| crystal | system | method | remark | activation barrier (from the start of the path) [eV] |
|---|---|---|---|---|
| unpassivated W(110) surface | reaction CoCp(CO)2 → Co(C5H5)(CO)* + CO* (dissociative adsorption), 1.13 nm² cell | r²SCAN+rVV10 | this method missed its lab check on barriers; no saddle was found; the barrier from the intact adsorbed state is unknown | 0.00 |